Computed values

Compound, Symmetry, Case, Theory, Result
TaVWSi6(0 1 0), #42, film thickness 15.8 Å, hybrid DFT (HSE06), calculated energy gap 0.00 eV
Ti3Cr2N5(0 0 1), #71, film thickness 14.6 Å, DFT (r2SCAN), density of states N(E) averaged over approximately EF ± 0.2 eV 0.347 states/eV per atom; spin polarization near EF -19.10 %; maximum spin magnetic moment on a single atom 2.649 Bohr magnetons